MnAl₄ (space group #87)
functional: PBEsol+DMFT
largest lasting magnetic moment of any d shell in the paramagnetic regime: 1.434 Bohr magnetons
instantaneous d-shell moment (maximum over sites): 2.313 Bohr magnetons
quasiparticle mass renormalisation: 2.955

ordered Ba₂CaSn₀.₅Ge₀.₅Te₄ (space group #12)
functional: PBEsol
ΔH_f: -1.3 eV/atom